Computed values

We ran PET-OMat-S (machine-learned potential) on ZnPd2RuSc4 [R-3m] and found that its bulk modulus is 103 GPa.